a-InGaZnO4 obtained at a quenching rate of 3 K ps⁻¹, Ga atom (bonded to 4 O; 3.72 Å from the defect) at an O vacancy (charge +2; the missing O was bonded to 2 Ga and 2 Zn; nearest metals Ga at 2.1 Å, Zn at 2.2 Å, Zn at 2.3 Å, Ga at 2.3 Å and In at 3.4 Å) by r²SCAN (remark: such values missed their lab check; a learned potential made the glass) -> C_Q (e²qQ/h) of ⁷¹Ga 17.3 MHz, electric field gradient asymmetry parameter 0.50